Simulation summary

At the HSE06 level, Sr₂GaSn [Amm2] shows a D(E) averaged from about 0.2 eV below to about 0.2 eV above EF of 0.273 states/eV per atom and an average Fermi velocity of 4.882 10⁵ m/s.